Calculated properties

1. Ca6Mn5TiO18 in P2_1/c: r2SCAN+U modulus of rigidity (G) 114 GPa, elastic modulus (E) 286 GPa